Crystal, Space group, System, Theory, Result, observed
InGa5Sb6, P2, "Sn substituting for Sb (next to 3 Ga and 1 In), 1 in 12", HSE, theoretical widest gap near the Fermi level 0.309 eV; theoretical gap between filled and empty levels 0.000 eV, -
rhombohedral I₆RbScTl₂, R3, "neutral vacant iodine site (site 2 of 2), 30-atom cell", DSH, theoretical widest gap near the Fermi level 2.197 eV; theoretical gap between filled and empty levels 1.165 eV; net spin moment of the cell 1 μB; largest spin moment on one atom 0.815 μB, -
monoclinic Al₂Ga₅P₄Sb₃, Cm, "neutral aluminum-on-gallium antisite (site 4 of 5), 42-atom cell", M06-HF, theoretical widest gap near the Fermi level 5.013 eV; theoretical gap between filled and empty levels 5.013 eV, -
zinc-blende BeS, F-43m, "substitutional tellurium on the beryllium site, 1 in 27", HSE, theoretical widest gap near the Fermi level 1.585 eV; theoretical gap between filled and empty levels 1.585 eV, undoped BeS (F-43m): band gap = 5.5 eV